Calculated properties

Calculations on a v_Ge center in hexagonal germanium oxide (μ_tot(q = -1) = 1 μB, μ_tot(q = -2) = 0 μB, q = -1 in a metastable atomic configuration) with DFT (r2SCAN) (remark: one charge is never the lowest (negative U); one vibration describes it poorly; from an extrapolated curve; such barriers missed their lab check, and real ones can be far lower) yield a Marcus capture barrier (electron capture at charge -1) of 0.01 eV and a Marcus capture barrier (hole capture at charge -2) of 0.10 eV.